Within revPBE, GeTaCSn (space group No. 156) (under 6 GPa) is found to have a DOS within ~0.4 eV of EF of 0.456 states/eV per atom.